r²SCAN predicts that ScPdGa (P63/mmc) has a states at the Fermi level per eV per atom of its element (Sc 3d) of 0.51, a states at the Fermi level per eV per atom of its element (Pd 4d) of 0.18, a states at the Fermi level per eV per atom of its element (Ga 4s) of 0.023 and a states at the Fermi level per eV per atom of its element (Ga 4p) of 0.41.

r2SCAN+rVV10 shifted to the HSE06 gap gives K4SrCl6 (R-3c) a refractive index at 589 nm (across c) of 1.60 and a refractive index at 589 nm (along c) of 1.61.

r2SCAN shifted to the HSE06 gap predicts that cubic GaMo₄S₈ has a refractive index at long wavelengths of 3.34, an electronic permittivity of 11.2, a refractive index at 589 nm of 3.61, an onset of direct absorption at 1 per μm of 1.10 eV, a theoretical onset above band gap of 0.10 eV and an onset of direct absorption at 10 per μm of 1.35 eV.

r2SCAN+SOC predicts that Cl₆CoK₂Li (P3̄m1) has a valence spin splitting of 0.00 meV, a valence spin splitting coefficient α of 0.00 eV Å, a conduction spin splitting of 0.00 meV and a conduction spin splitting coefficient α of 0.00 eV Å.

r2SCAN+rVV10 gives C₉H₁₀N₄O₂S (P1̄) a mean Bader basin volume (C) of 9.4 Å³, a mean Bader basin volume (H) of 5.0 Å³, a mean Bader basin volume (O) of 16.4 Å³, a mean Bader basin volume (N) of 12.3 Å³ and a mean Bader basin volume (S) of 30.1 Å³.

r²SCAN predicts that CaAu6Al (P4/mmm) has a states at the Fermi level of 0.40 per eV per atom.

r²SCAN predicts that O₉P₂Se₂ (Cc) has a mean Bader basin volume (P) of 2.8 Å³, a mean Bader basin volume (Se) of 11.9 Å³ and a mean Bader basin volume (O) of 14.0 Å³.

r2SCAN+rVV10 predicts that HfLaSe₃ (C2/m) has a mean Bader basin volume (La) of 21.5 Å³, a mean Bader basin volume (Hf) of 14.1 Å³ and a mean Bader basin volume (Se) of 30.9 Å³.

r2SCAN+U gives Np₅O₁₉Sr₅ (P1) a theoretical band gap of 1.43 eV.

r²SCAN gives Pt₆SbSn (P4/mmm) an interband ε2 (3 eV) of 20 and an interband ε2 (5 eV) of 9.8.

r²SCAN predicts that MoS₄Ti₂ (C2/m) has a states at the Fermi level per eV per atom of its element (Ti 3d) of 0.73, a states at the Fermi level per eV per atom of its element (Mo 4d) of 0.54 and a states at the Fermi level per eV per atom of its element (S 3p) of 0.056.

r²SCAN gives Al₂CeGa₂ (I4/mmm) a plasma frequency of 4.95 eV, a rms Fermi velocity of 6.02 ×10⁵ m/s, a resistivity times mean free path of 12.8 ×10⁻¹⁶ Ω m², a lowest plasma frequency of 4.57 eV, a highest plasma frequency of 5.62 eV and a resistivity times mean free path along best axis of 10.1 ×10⁻¹⁶ Ω m².

r2SCAN+U gives FeScO3 (P63/mmc) an electrons per atom (filled shells, Fe 3d) of 5.7, a band centre from the valence band top (filled shells, Fe 3d) of -5.78 eV, an electrons per atom (filled shells, Sc 3d) of 1.1, a band centre from the valence band top (filled shells, Sc 3d) of -3.02 eV, an electrons per atom (filled shells, O 2p) of 5.1 and a band centre from the valence band top (filled shells, O 2p) of -2.82 eV.

r²SCAN gives SrCu3Si (P4/nmm) a permittivity at 633 nm (ε1) of -6.5 and a permittivity at 633 nm (ε2) of 16.

r²SCAN predicts that AuInPtRh (Pmmm) has an interband ε2 (3 eV) of 13 and an interband ε2 (5 eV) of 6.7.

r2SCAN+SOC gives RbNaCd3O4 (Cm) a valence spin splitting of 0.00 meV, a valence spin splitting coefficient α of 0.07 eV Å and a conduction spin splitting of 0.00 meV.

r²SCAN predicts that Mg6PtAg2 (P-3m1) has an absorption of a small sphere in water (400 to 700 nm) of 14 μm²/μm³ and an absorption of a small sphere in water (700 to 1350 nm) of 3.1 μm²/μm³.

r2SCAN+rVV10 predicts that CsRb3S2 (P-4m2) has a distance to the next valence band of 0.01 eV.

HSE gives TlSb(SO4)2 (P-3) a theoretical least direct gap of 5.30 eV, a theoretical band gap with spin-orbit coupling of 4.96 eV and a theoretical least direct gap with spin-orbit coupling of 5.00 eV.

r²SCAN gives Al₄Co₅V (P4/mmm) a bulk modulus of 182 GPa.

r²SCAN predicts that ordered BaMg₀.₅Zn₁.₅Ag₂ (P4̄m2) has a colour CIELAB (L*) of 89, a colour CIELAB (a*) of 0.00, a colour CIELAB (b*) of 2 and a colour CIELAB (C*) of 2.

r2SCAN shifted to the HSE06 gap gives Na₂S₅ (Pnma) a refractive index at 589 nm (along a) of 2.00, a refractive index at 589 nm (along b) of 2.34 and a refractive index at 589 nm (along c) of 2.24.

r²SCAN gives Mg₂PdSr (Cmcm) a nearest neighbours (Mg–Pd) of 2.78 Å and a nearest neighbours (Sr–Pd) of 3.17 Å.

r²SCAN gives Y3Sc (Imm2) a net moment of 0.67 μB/atom.